ωB97M-V//r2SCAN+rVV10 run on α-AlF3(01-12) at its sixfold site, reaction AlI2* + F* → Al vacancy + AlFI2(g) at a top Al atom (originally bonded to 6 F), 1.92 nm² cell (remark: not checked against measurements; a state may be metastable) finished: desorption energy of the etch product = 4.68 eV
ωB97M-V//r2SCAN+rVV10 run on BaF2(111), reaction Ba(py)2* + 2 F* → Ba vacancy + BaF2(py)2(g) (py = pyridine) at a top Ba atom (originally bonded to 7 F), 1.48 nm² cell (remark: not checked against measurements; a state may be metastable) finished: desorption energy of the etch product = 5.81 eV
r2SCAN+rVV10 run on MnCl2(10-14), reaction Mn(NH2)* + Cl* → Mn vacancy + MnCl(NH2)(g) at a top Mn atom (originally bonded to 5 Cl), 1.58 nm² cell (remark: not checked against measurements) finished: desorption energy of the etch product = 3.16 eV
ωB97M-V//r2SCAN+rVV10 run on fluorinated (-111) surface of monoclinic HfO2 with 18.3 F atoms per nm², reaction Hf(acnac)3* + F* → Hf vacancy + HfF(acnac)3(g) (acnac = 4-iminopent-2-en-2-olate) at a top Hf atom (originally bonded to 6 F; already out on the surface, 6.3 Å from its lattice site), in a rebuilt form of the surface, 1.31 nm² cell (remark: not checked against measurements; crowded by its periodic images; includes a rearrangement of the surface; the surface has many rebuilt forms, and lower ones may exist; the surface is metastable, as it has a lower form) finished: desorption energy of the etch product = 4.20 eV
RPBE//r2SCAN+rVV10 run on GaF3(01-12) at its fivefold site, reaction Ga(SCH3)2* + F* → Ga vacancy + GaF(SCH3)2(g) at a top Ga atom (originally bonded to 5 F), 2.01 nm² cell (remark: not checked against measurements; a state may be metastable) finished: desorption energy of the etch product = 1.37 eV